Calculated properties

We ran GFN1-xTB (tight binding) on Pb4Se2STe (space group Cm, monoclinic) (+1% uniaxial strain along [001]) and found that its wavenumber of the lowest-lying optical phonon at the Brillouin zone centre (negative if imaginary) is 32.42 cm⁻¹.